First-principles data

CaAg$_{2}$In, film with its surfaces parallel to the (10$\bar{1}$0) planes, about 8 Å thick (on the ordered crystal's own axes), with Cu for the outermost Ag
functional: hybrid DFT (HSE06)
DOS within ~0.2 eV of E$_{F}$: 0.347 states/eV per atom

W$_{2}$RuNi (space group I4/mmm, tetragonal), (100) slab, 7.6 Å film
functional: MS1
remark: doubtful: it includes the strain energy of another functional's geometry
specific surface energy: 3.5 J/m²

FeNi6 (space group R-3)
functional: DFT (PBEsol)
B$_{0}$: 227 GPa

GaAl2As3 (space group Cm)
functional: GFN1-xTB (tight binding)
cell volume per atom: 22 Å³/atom

NiAgCu$_{2}$Al$_{6}$ (space group Cm, monoclinic), V$_{Al}^{0}$ (site 4 of 6), 30-atom cell, from the pure elements
functional: optB88-vdW
remark: doubtful: it includes the strain energy of another functional's geometry
defect formation enthalpy ΔH$_{f}$: 0.6 eV

BaAu$_{2}$O$_{2}$ (space group I4$_{1}$/amd, tetragonal), H$_{i}^{0}$, 30-atom cell, from the pure elements
functional: r2SCAN+D3(BJ)
defect formation enthalpy ΔH$_{f}$: 0.8 eV

Zr$_{2}$Ti$_{2}$VN$_{5}$ (space group R$\bar{3}$m, rhombohedral)
functional: r2SCAN+D3(BJ)
DOS within ~0.4 eV of E$_{F}$: 0.476 states/eV per atom

LaAg$_{3}$In$_{2}$ (space group P6$_{3}$/mmc, hexagonal), (10$\bar{1}$0) slab, 12.4 Å film
functional: hybrid DFT (HSE06)
theoretical bandgap energy: 0.0 eV

MoSeTe (space group P63mc), neutral Te vacancy, 24-atom cell
functional: GW (G₀W₀@r2SCAN)
theoretical largest spacing between adjacent energy levels near the Fermi level: 0.484 eV
theoretical occupied-unoccupied gap: 0.484 eV

Hg$_{3}$Zn$_{3}$SeS$_{3}$Te$_{2}$ (space group Cm, monoclinic)
functional: Stillinger-Weber (force field)
aggregate shear-wave velocity V$_{S}$: 1.970 km/s
Debye temperature (elastic): 223.1 K

Y$_{2}$CoAl (space group P4/mmm, tetragonal), (110) slab, 4.8 Å film
functional: hybrid DFT (HSE06)
remark: doubtful
vacuum work function: 2.9 eV

WCr$_{2}$, film with its surfaces parallel to the (001) planes, about 13 Å thick
functional: DFT (r2SCAN)
remark: doubtful
DOS within ~0.2 eV of E$_{F}$: 0.590 states/eV per atom
spin polarization around the Fermi energy: 25.78 %
largest on-site spin moment: 2.808 Bohr magnetons

ZrPt$_{7}$Si$_{2}$ (space group I4/mmm, tetragonal), (100) slab, 6.0 Å film
functional: r2SCAN+rVV10
DOS within ~0.2 eV of E$_{F}$: 0.551 states/eV per atom

Ca$_{6}$Zn$_{5}$Ga (space group C2/m, monoclinic)
functional: r2SCAN+SOC
DOS within ~0.4 eV of E$_{F}$: 0.563 states/eV per atom

TaMoN (space group P4/nmm, tetragonal), Sb$_{Ta}$, 1 in 8
functional: r2SCAN+SOC
DOS within ~0.4 eV of E$_{F}$: 0.268 states/eV per atom

Ga$_{5}$N$_{2}$As$_{2}$Sb (space group R3m, rhombohedral), (11$\bar{2}$0) slab, 3.7 Å film
functional: TM
ionization energy: 5.3 eV